crystal & symmetry & case & theory & remark & substitution energy [eV] \\
\hline
Ga4Al2P3Sb3 & Cm & Ge substituting for Al (next to 2 P and 2 Sb), 1 in 6 & LDA & doubtful: it includes the strain energy of another functional's geometry & 1.35 \\
stannite Cu$_2$ZnSiTe$_4$ & I-42m, tetragonal & Se-for-Cu substitution (SeCu), substitution level 1/10 & r2SCAN+rVV10 & doubtful: it includes the strain energy of another functional's geometry & 1.83 \\
RbKAlF5 & Pmmm & Sr substituting for K, 1 in 4 & GAM & doubtful: it includes the strain energy of another functional's geometry & 0.93 \\
NiAs-type TiSe & P63/mmc & Ni substituting for Ti, 1 in 18 & r²SCAN & - & 1.76 \\
InAlBP$_3$ & P3m1, trigonal & As-for-P substitution (AsP) (next to 1 B), substitution level 1/27 & SevenNet-l3i5 (machine-learned potential) & - & 0.52 \\
SrPt$_2$In$_2$ & P-1, triclinic & Al-for-In substitution (AlIn) (4-fold site), substitution level 1/12 & r²SCAN & - & -0.38 \\
tetragonal Al$_{5}$MoRhW & P4/mmm & point defect $\mathrm{Zn_{Al}}$ (next to 6 Al, 2 Mo, 2 Rh and 2 W), substitution level 1/20 & r²SCAN & - & 0.65 \\
Li$_2$BrI & Cm, monoclinic & Cl-for-Br substitution (ClBr) (site 1 of 2), substitution level 1/12 & GGA-PBEsol & - & -0.37 \\